Calculated properties

| Formula | Symmetry | Case | Method | Remark | Result |
|---|---|---|---|---|---|
| anatase TiO2 | I41/amd | Cr replacing Ti (CrTi) | DD-RSH-CAM | this charge state isn't settled | nearest-neighbor Cr-O distance (charge state -1) 1.98 Å; chromium displacement from the lattice site in the -1 charge state 0.00 Å |
| rhombohedral LiNbO3 | R3c | Cr replacing Li (CrLi) | HSE06 | - | nearest-neighbor Cr-O distance (charge state +5) 1.66 Å; chromium displacement from the lattice site in the +5 charge state 0.09 Å; nearest-neighbor Cr-O distance (charge state +4) 1.63 Å; chromium displacement from the lattice site in the +4 charge state 0.16 Å; nearest-neighbor Cr-O distance (charge state +3) 1.80 Å; chromium displacement from the lattice site in the +3 charge state 0.20 Å |
| B-Ta2O5 | - | Cr in an interstitial position (Cr_i) | DD-RSH-CAM | - | nearest-neighbor Cr-O distance (charge state +5) 1.73 Å; nearest-neighbor Cr-O distance (charge state +4) 1.75 Å; nearest-neighbor Cr-O distance (charge state +3) 1.92 Å; nearest-neighbor Cr-O distance (charge state 0) 1.97 Å |
| alpha-quartz GeO2 | P3121 | Cr replacing Ge (CrGe) | HSE06 | - | nearest-neighbor Cr-O distance (charge state +2) 1.62 Å; chromium displacement from the lattice site in the +2 charge state 0.05 Å; nearest-neighbor Cr-O distance (charge state +1) 1.68 Å; chromium displacement from the lattice site in the +1 charge state 0.02 Å; nearest-neighbor Cr-O distance (charge state 0) 1.75 Å; chromium displacement from the lattice site in the 0 charge state 0.00 Å |